When Li$_2$Cr$_2$SnO$_6$ [Cmce, orthorhombic] is calculated with r2SCAN+U, the mean atoms-in-molecules (AIM) basin volume for Li is 3.3 Å³, the mean atoms-in-molecules (AIM) basin volume for Cr is 7.7 Å³, the mean atoms-in-molecules (AIM) basin volume for Sn is 10.2 Å³ and the mean atoms-in-molecules (AIM) basin volume for O is 14.3 Å³.